Calculated properties

| Compound | Symmetry | Functional | Wavelength (dip in reflectance) [nm] | Reflectance (dip in reflectance) [%] |
|---|---|---|---|---|
| Sr2Cu4Ge3Sb | P-4m2, #115 | DFT (r2SCAN) | 470 | 30 |
| ScV6Sn6 | P6/mmm, #191 | DFT (r2SCAN) | 400 | 40 |
| NiZn7 | Fm-3m | DFT (r2SCAN) | 490 | 59 |
| quadruple perovskite SmCu3Mn4O12 | Im-3 | r2SCAN+U | 580 | 21 |